First-principles data

Calculations on O diffusion along the coincidence interface of Ru(0001) with Ta-terminated WC-type TaN(0001) (surface cell ratio 16:13, misorientation 13.9°, ε1 = 2.2% and ε2 = 2.2% in TaN) with PBEsol (remark: the same calculation in r2SCAN missed its lab check; an idealized interface) yield an energy of substitutional O above the most favourable O configuration there of 1.82 eV and an interstitial oxygen energy relative to the most stable oxygen state there of 0.00 eV. Calculations on the aqueous conversion of [Co(SO4)(OH)(H2O)4] (octahedral, singlet, ligand bound by 1 sulfuryl O) to [Co(SO4)(OH)(H2O)3] (octahedral, singlet, ligand bound by 2 sulfuryl O) (balanced by liquid water; ligand, in any protonation state: sulfate) with LC-ωPBE-D3(BJ)/SMD//B3LYP-D4 with no outer waters (remark: not checked against measurements) yield a standard Gibbs energy change at 25 °C of 3.1 kJ/mol. Calculations on solid Al(C13H30N3S)(Me)2 (C13H30N3S has SMILES CC(C)(C)N=S(C)(=NC(C)(C)C)[N-]C(C)(C)C) (P21/c molecular crystal, primitive cell of 8 formula units, disorder represented by an ordered model) with rev-vdW-DF2 (remark: this method missed its lab check on differences between like compounds; this functional's sublimation energies depend on the pseudopotentials) yield a static-lattice sublimation energy of 112.0 kJ/mol, a ΔH<sub>subl</sub> at 298 K (est., static energy less 2RT) of 107.1 kJ/mol, a rigid-molecule static sublimation energy (in-crystal molecular geometry) of 117.0 kJ/mol and a molecular relaxation energy (gas-phase minimum minus isolated molecule at its crystal geometry) of -5.0 kJ/mol. With rev-vdW-DF2, we obtain for aluminum with 3 N(CH<sub>3</sub>)<sub>2</sub> ligands on the Al/Ru-terminated RuAl(110) surface (remark: this method missed its lab check) a surface binding energy of the adsorbate, E<sub>b</sub> (negative if bound) of -2.96 eV and a ΔE<sub>form</sub> (ref. Al(s), CH<sub>4</sub>(g), NH<sub>3</sub>(g), H<sub>2</sub>(g)) of 2.01 eV. With r2SCAN on HSE06 geometries, we obtain for a F-for-O substitution paired with a N-for-O substitution in baddeleyite (ZrO<sub>2</sub>) (charge +1, spin 1/2, on the O site with 3 Zr at a mean 2.09 Å and the O site with 3 Zr at a mean 2.09 Å, about C1 symmetry, nucleus: F with 3 Zr at 2.17 to 2.35 Å, part of the defect, 2.6 Å from the atom with the most spin) (remark: this charge is never the stable one; in a test radical the isotropic part was over 25% off the all-electron value) an a<sub>iso</sub>(¹⁹F) of -8.87 MHz and a ¹⁹F axial hyperfine parameter (A∥ − a<sub>iso</sub>)/2 of -2.58 MHz. Calculations on TaBr<sub>2</sub>Cl<sub>3</sub> + HCl → TaBrCl<sub>4</sub> + HBr (gas-phase protonolysis) with ωB97X-D3(BJ) yield an activation entropy at 298 K and 1 bar relative to the separated reactants on the singlet surface of -150.9 J/(mol K) and a ZPE correction to the singlet barrier height measured from the isolated reactants of -3.3 kJ/mol. With HSE06, we obtain for Be on a lattice site paired with Sn on a lattice site in cubic diamond (C) (charge +1, spin 1/2, about Cs symmetry, nucleus: C with 3 C at 1.50 to 1.52 Å and 1 Sn at 2.00 Å, with the most spin, mean of 2 alike) an A<sub>iso</sub>(¹³C) of 31.8 MHz, an anisotropic ¹³C HFC A<sub>aniso</sub> (A∥ = A<sub>iso</sub> + 2A_aniso) of 23.3 MHz, a spin density integrated over the atom's Voronoi cell of 0.190 electrons, a spin-up minus spin-down s occupation in the atom's PAW sphere of 0.008 electrons and a PAW-sphere p spin population of the atom of 0.126 electrons. With rev-vdW-DF2, we obtain for the band of the antisymmetric C-H stretch of CH3 bonded to C (2 modes per cell) at the reacting site after the step Pt(MeCp)Me3 → Pt(MeCp)Me2* + Me* on Ru(0001) with 0.25 ML of O in hcp hollows, (2×2) (A<sub>cell</sub> = 1.0 nm²) (remark: not checked against measurements; the product may have lower forms) an integrated IR absorption intensity per cell, polarised along the surface normal of 2.1 km/mol. Calculations on gaseous TiI2 (name: titanium diiodide) with G0W0@ωB97X-D3(BJ)//ωB97X-D3(BJ) (remark: not checked against measurements) yield a binding energy of occupied level 7, counted from the highest, with levels of like energy grouped of 11.8 eV and a binding energy of occupied level 8, counted from the highest, with levels of like energy grouped of 20.7 eV. With r2SCAN+rVV10, we obtain for the band of the O-H stretch of weakly hydrogen-bonded OH bonded to Hf and Si (mixed with the O-H stretch of hydrogen-bonded OH bonded to Si; one mode per cell) at the reacting site after the step O-HfCl3* + HCOOH → O-HfCl2(O2CH)* + HCl (earlier: HfCl4 binds at O-H and loses Cl as HCl) on α-cristobalite SiO<sub>2</sub>(101) with a single-silanol density of 4.9 nm⁻² (A<sub>cell</sub> = 1.6 nm²) (remark: such values missed their lab check in r2SCAN+rVV10; the product may have lower forms; rough for a hydrogen-bonded group) an anharmonic frequency (Morse estimate) of 3406 cm-1. With r2SCAN, we obtain for an Al-for-Sc substitution paired with a N-for-O substitution in bixbyite Sc<sub>2</sub>O<sub>3</sub> (lowest-energy configuration for each charge state) (remark: not checked against measurements) a relaxation volume in charge state 0 of -5.9 Å^3. With r2SCAN on PBEsol geometries, we obtain for a random distribution of Nb on the Al sublattice of Al (Fm-3m) (defect-to-lattice-site ratio 5.8:100) a N(E<sub>F</sub>) of 0.39 states/(eV atom). Calculations on layered hexagonal (held flat) ZnO with Be on 8.33% of the cation sites (clamped to the wurtzite phase's (0001) plane at +2% biaxial strain, one quasi-random Zn44Be4O48 cell) with PBEsol (remark: not checked against measurements) yield an energy relative to the wurtzite film of 165.8 meV per formula unit. With HSE06, we obtain for a Mg-for-B substitution paired with a vacant N site in zinc-blende BN (lowest-energy configuration for each charge state) (remark: not checked against measurements) a defect relaxation volume in charge state +1 at E<sub>F</sub> = E<sub>VBM</sub> of 7.7 Å^3, a ΔV<sub>rel</sub> (q = +1, E<sub>F</sub> = E<sub>C</sub>) of 8.2 Å^3, a formation energy shift per percent of tensile biaxial (001) strain, q = +1, at E<sub>F</sub> = E<sub>V</sub> of -302 meV/%, a rate of change of the formation energy with uniaxial-stress tensile strain along [110], q = +1, Fermi energy at the valence band edge, lowest value over orientations of -190 meV/% and a strain coefficient of the formation energy (tension positive) for uniaxial loading along [110] with free lateral relaxation, most positive over orientations, charge +1, Fermi level at E<sub>V</sub> of -115 meV/%. With HSE06 on r2SCAN geometries, we obtain for an In atom (bonded to 5 O; 3.88 Å from the defect) at an O vacancy (charge 0; the missing O was bonded to 4 In; nearest metals In at 1.7 Å, In at 2.4 Å, In at 2.5 Å, In at 2.8 Å and Zn at 3.7 Å) in amorphous indium-zinc oxide (2:1 In:Zn) (remark: such values missed their lab check, which had only other elements; a learned potential made the glass; includes a lasting rearrangement of the glass; the sign means little, as η is near 1) a ¹¹⁵In quadrupolar coupling constant C_Q of 159 MHz. With HSE06 on r2SCAN geometries, we obtain for an O atom (bonded to 2 Ga and 1 Zn; 3.74 Å from the defect) at an O vacancy with one H 2.5 Å away (charge -1; as H on metal; the missing O was bonded to 1 Ga and 2 Zn; the metals nearest to the vacant site are Ga at 1.6 Å, Zn at 1.7 Å, Zn at 2.2 Å, Ga at 2.9 Å and Ga at 3.3 Å) in amorphous gallium-zinc oxide (1:1 Ga:Zn) (remark: such values missed their lab check; a learned potential made the glass; metals trap two of the electrons) a C_Q (e²qQ/h) of ¹⁷O of 4.62 MHz. With r2SCAN, we obtain for B on C's site next to B on Si's site in 3C-SiC (F-43m) (3C polytype, charge 0, C3v symmetry, atom: the defect's B nearest to Si, with 3 Si as neighbours) a largest principal self-force constant with all other atoms frozen of 26.5 eV/Å², a middle eigenvalue of the on-site force-constant matrix with all other atoms held fixed of 26.4 eV/Å² and a minimum principal value of the onsite force-constant tensor Φ<sub>ii</sub> (all other atoms clamped) of 6.80 eV/Å². Calculations on Y-substituted polar orthorhombic HfO<sub>2</sub> with Y on 6.25% of cation sites and 1.56% of the O sites vacant to compensate it (epitaxially strained to the (111) plane of the polar phase at -2% biaxial strain, in its own lowest-energy orientation, single Hf<sub>30</sub>Y<sub>2</sub>O<sub>63</sub> SQS) with HSE06 on r2SCAN+rVV10 geometries (remark: not checked against measurements) yield a ΔE<sub>HOMO</sub> relative to the polar Pca2_1 film, aligned at the anions of 0.00 eV and a conduction band minimum relative to that of the polar Pca21 film (aligned at the anions) of 0.00 eV. With r2SCAN, we obtain for N trapped at a vacancy of C in Ti2AlC (P63/mmc) (remark: not checked against measurements) a log₁₀ c<sub>v</sub> for 50% N trapping at 100 °C (c<sub>v</sub> in vacancies per host atom) of -54.7, a log₁₀ c<sub>v</sub> for 50% N trapping at 400 °C (c<sub>v</sub> in vacancies per host atom) of -30.6 and a log₁₀ c<sub>v</sub> for 50% N trapping at 800 °C (c<sub>v</sub> in vacancies per host atom) of -19.4. Calculations on a Ga atom (bonded to 4 O; 3.22 Å from the defect) at interstitial H (charge -1; as H on metal; nearest metals Zn at 1.6 Å, Ga at 1.7 Å, Zn at 3.0 Å, Ga at 3.2 Å and In at 3.3 Å) in a-InGaZnO<sub>4</sub> cooled at a rate of 3 × 10¹² K/s with r2SCAN (remark: not checked against measurements; a learned potential made the glass; usually not the lowest form at this charge; without the cell's charged background, about 0.2 eV higher per unit of positive charge; with the core hole its sign may differ) yield an initial-state Ga 1s core-level shift (CLS) from the mean Ga binding energy in the defect-free film of 0.20 eV and a ΔE<sub>B</sub>(Ga 1s, initial state) with respect to the same site in the defect-free cell of -0.13 eV. Calculations on the aqueous equilibrium [Sn(C2O4)(H2O)2] ⇌ [Sn(C2O4)(OH)]⁻ + H2O + H⁺ (ligand, in any protonation state: oxalate) with DLPNO-CCSD(T)/CBS//B3LYP-D4 plus ωB97M-V/SMD solvation with no outer waters and a literature proton hydration energy (remark: the same calculation in ωB97M-V/SMD missed its lab check; the method's mean absolute error on like measurements is 4.4 log units) yield a pK_a at 25 °C of 3.1. With HISS, we obtain for interstitial H in zinc-blende ZnS (F-43m) (net spin 0 μB at charge +1 and 1 μB at charge 0) (remark: a lower electronic state was found; one charge is never the lowest (negative U); from an extrapolated curve; such values missed their lab check) a structural relaxation energy of the q = 0 state from the atomic positions of the q = +1 state of 1.56 eV. With RPBE on rescaled r2SCAN geometries, we obtain for interstitial O in WN (Pm-3m) (O takes a site of N and pushes that atom out, under 1 bar each of H2O and H2, if no compound forms) (remark: not checked against measurements; the lowest interstitial has a host atom off its site, which may take a high barrier to reach; in the undisturbed crystal it would dissolve less, bind to vacancies much more strongly and perhaps move faster) a log10 of the oxygen solubility (atoms per host atom) at 100 °C of -14.0, a log10 of the oxygen solubility (atoms per host atom) at 400 °C of -8.6 and a log10 of the oxygen solubility (atoms per host atom) at 800 °C of -5.9. With rev-vdW-DF2, we obtain for solid B3N9Cl6 (SMILES N#[N+]N1[B-](Cl)(Cl)N([N+]#N)[B-](Cl)(Cl)N([N+]#N)[B-]1(Cl)Cl) (molecular crystal, space group P21/c, 4 formula units per primitive cell) a density of 1.921 g cm⁻³, a unique-axis length of 14.372 Å and a lowest optical phonon frequency at Γ of 22 cm-1.